DFT results

4H-SiC (P63mc) with a substitutional Bi concentration of 3.0×10²¹/cm³ (6.25% of C lattice sites) (uncharged dopants in a regular array, each on a hexagonal site next to 4 silicon atoms, r2SCAN lattice as before doping, 3m symmetry at the dopant, SOC ignored) was studied in TASK on r²SCAN geometries (remark: not checked against measurements; another form is close in energy, and other methods may prefer it; the valence band edge is ill-defined), where its theoretical mean energy of the lowest minority-spin impurity band in the gap (above the valence band edge) equals 0.41 eV, its theoretical bottom of the lowest minority-spin impurity band in the gap (above the valence band edge) equals 0.01 eV, its theoretical top of the lowest minority-spin impurity band in the gap (above the valence band edge) equals 0.93 eV, its lowest in-gap impurity-band occupancy (minority spin) equals 100 %, its share on Bi of the lowest minority-spin impurity band in the gap equals 31 % and its neighbor-atom character around Bi of the lowest in-gap impurity band in the minority-spin channel equals 18 %.

4H-SiC (P63mc) with a substitutional Al concentration of 1.3×10²¹/cm³ (2.78% of C lattice sites) (charge-neutral periodic doping, quasicubic site bonded to 4 silicon atoms, cell fixed to the undoped r2SCAN lattice, dopant site symmetry 3m, no spin-orbit interaction) was studied in TASK on r²SCAN geometries (remark: not checked against measurements; another form is close in energy, and other methods may prefer it), where its theoretical mean energy of the lowest minority-spin impurity band in the gap (above the valence band edge) equals 1.13 eV, its theoretical bottom of the lowest minority-spin impurity band in the gap (above the valence band edge) equals 0.95 eV, its theoretical top of the lowest minority-spin impurity band in the gap (above the valence band edge) equals 1.34 eV, its lowest in-gap impurity-band occupancy (minority spin) equals 100 %, its share on Al of the lowest minority-spin impurity band in the gap equals 21 % and its neighbor-atom character around Al of the lowest in-gap impurity band in the minority-spin channel equals 34 %.

Within TASK on r²SCAN geometries, hexagonal GaN (P63mc) with Si substituting for 2.78% of the N atoms (1.2×10²¹ cm⁻³) (periodic neutral impurities, r2SCAN lattice of the undoped host, spin-orbit coupling neglected) (remark: not checked against measurements; the valence band edge is ill-defined) is found to have a theoretical mean energy of the lowest minority-spin impurity band in the gap (above the valence band edge) of 0.85 eV, a theoretical bottom of the lowest minority-spin impurity band in the gap (above the valence band edge) of 0.65 eV, a theoretical top of the lowest minority-spin impurity band in the gap (above the valence band edge) of 1.49 eV, a lowest in-gap impurity-band occupancy (minority spin) of 94 %, a share on Si of the lowest minority-spin impurity band in the gap of 22 % and a neighbor-atom character around Si of the lowest in-gap impurity band in the minority-spin channel of 29 %.